First-principles data

* CeNiAs [P-6m2]: DFT-PBEsol density of electronic states g(E) within roughly 0.4 eV on either side of the Fermi level 2.684 states/eV per atom, spin polarization near the Fermi level 41.60 %, largest local spin magnetic moment μ_spin 0.484 μ_B
* AlB2-type molybdenum diboride: HSEsol density of electronic states g(E) within roughly 0.4 eV on either side of the Fermi level 0.388 states/eV per atom